Simulation summary

With transition-state theory on HSE06-D3(BJ)//r2SCAN+rVV10, we obtain for the etch step (*Si)(*SiH)2SiH + HCl(g) → (*Si)(*SiH)SiHCl + *SiH2 (HCl breaking the Si-Si chain bond) on H-terminated Si(110) (one H per surface Si atom) (simulation cell of 1.25 nm²) (remark: r2SCAN+rVV10 missed its lab check on barriers) a log10 of the rate of passage through the TS in s⁻¹ per free site from the gas-phase reactant at 1 Torr and 25 °C of -26.1, a log10 of the rate of passage through the TS in s⁻¹ per free site from the gas-phase reactant at 1 Torr and 250 °C of -13.5, a log10 of the rate of passage through the TS in s⁻¹ per free site from the gas-phase reactant at 1 Torr and 600 °C of -6.6, a log10 of the elementary-step rate constant in s⁻¹ from the adsorbed state at T = 25 °C of -19.9 and a log10 of the elementary-step rate constant in s⁻¹ from the adsorbed state at T = 250 °C of -6.3.